CoCr3(PO4)4 in Pm was studied in r2SCAN+U, where its occupation n_3d per Co atom equals 6.8, its centre of gravity of the occupied Co 3d states with respect to the top of the valence band equals -5.44 eV, its occupation n_3d per Cr atom equals 4.0, its centre of gravity of the occupied Cr 3d states with respect to the top of the valence band equals -2.48 eV, its occupation n_3p per P atom equals 1.0 and its centre of gravity of the occupied P 3p states with respect to the top of the valence band equals -6.03 eV.